DFT results

YH2Cl (R-3m, #166) was studied in HSE06 hybrid DFT, where its computed direct band gap equals 2.68 eV.